Computed values

first transition state in the aqueous cleavage of the Si-O bond of SiH2(SiH3)-OH (a cluster model of silicon) by F⁻, 3 further explicit waters, etchant at 1 mol/L, associative path; at this point: Si-F forms
functional: B3LYP-D4/C-PCM
silicon–oxygen separation along the bond to the leaving group: 1.690 angstrom
imaginary frequency (absolute value): 114 1/cm
length of the partially formed Si-F bond: 2.261 angstrom
angle θ between the incipient bond and the bond to the leaving group (LG): 79 deg

third transition state in the aqueous cleavage of the Si-O bond of Si(OH)2F-OH by acid hydrolysis with H3O⁺, 3 further explicit waters, etchant at 1 mol/L, associative path; at this point: H transfer
functional: B3LYP-D4/C-PCM
silicon–oxygen separation along the bond to the leaving group: 1.910 angstrom
imaginary frequency (absolute value): 438 1/cm

the second intermediate in the aqueous cleavage of the Si-O bond of Si(OH)2F-OSi(OH)3 (a cluster model of SiO2) by acid hydrolysis with H3O⁺, 2 further explicit waters, etchant at 1 mol/L, associative path; at this point: adduct
functional: B3LYP-D4/C-PCM
silicon–oxygen separation along the bond to the leaving group: 1.848 angstrom

second intermediate in the aqueous cleavage of the Si-O bond of SiF3-OSi(OH)3 (a cluster model of SiO2) by water (helped by F⁻), 3 further explicit waters, etchant at 1 mol/L, associative path; at this point: adduct
functional: B3LYP-D4/C-PCM
silicon–oxygen separation along the bond to the leaving group: 1.701 angstrom

Si(CH3)(OH)2-OSiH3 cluster (model of a low-k organosilicate) at the intermediate of aqueous Si-O bond cleavage by the HF2⁻ anion, 6 further explicit waters, etchant at 1 mol/L, associative path; at this point: adduct
functional: B3LYP-D4/C-PCM
silicon–oxygen separation along the bond to the leaving group: 1.743 angstrom
internuclear separation R(Si–F) of the new bond: 1.841 angstrom
angle of the new bond relative to the bond to the leaving group: 173 deg

second intermediate (INT2) in Si-N bond cleavage by HF2⁻(aq) in silicon nitride represented by the cluster Si(NH2)2F-NHSiH3, 6 further explicit waters, etchant at 1 mol/L, associative path; at this point: adduct
functional: B3LYP-D4/C-PCM
internuclear separation R(Si–O) of the new bond: 1.946 angstrom
angle of the new bond relative to the bond to the leaving group: 172 deg

the first intermediate in the aqueous cleavage of the Si-O bond of Si(OSiH3)(OH)2-OSiH3 (a cluster model of SiO2) by H3PO4, 2 further explicit waters, etchant at 1 mol/L, associative path; at this point: adduct
functional: B3LYP-D4/C-PCM
silicon–oxygen separation along the bond to the leaving group: 1.714 angstrom

TS-2 of aqueous H2O2 attack, O–O bond preserved, cleaving the Si–O bond in SiF3-OSi(OH)3, a SiO2 cluster model, 3 further explicit waters, etchant at 1 mol/L, associative path; at this point: Si-O forms
functional: B3LYP-D4/C-PCM
silicon–oxygen separation along the bond to the leaving group: 1.683 angstrom
imaginary frequency (absolute value): 40 1/cm
length of the partially formed Si-O bond: 2.549 angstrom
angle θ between the incipient bond and the bond to the leaving group (LG): 81 deg